First-principles data

MgTiSc₂ [Pmm2, no. 25], P = 8 GPa / SCAN / density of states within about 0.2 eV of the Fermi energy: 1.312 states/eV per atom
Ruddlesden-Popper Sr₂ZrO₄, under biaxial strain of -4.5% in the (001) plane / DFT (PBEsol) (remark: doubtful) / directional harmonic mean hole mass ⟨1/mh*⟩⁻¹: 0.787 m_e